PET-OMat-S (machine-learned potential) gives a neutral vacant Si site (next to 3 Ge and 1 Si) in SiGe in Amm2 (in-plane strain: +1.5% biaxial, plane: (10-10), cell size: 32 atoms, μ_Ge at the Ge-rich limit) an E_form of 2.71 eV.
r²SCAN+D3(BJ) gives a neutral Rb interstitial in RbAuC2 in P4/mmm (32-atom cell, from the pure elements) an E_form of -0.35 eV.
PBEsol gives a neutral vacant Ba site (9-fold site) in Ba2MgP2 in Cmc21 (30-site supercell, all Δμ = 0 relative to the elemental phases) (remark: doubtful) an E_form of 4.78 eV.
r2SCAN predicts that neutral Sn on the Fe site in Fe3Sn7 in Im-3m (Fe-rich limit, 40-atom supercell) has an E_form of -0.45 eV.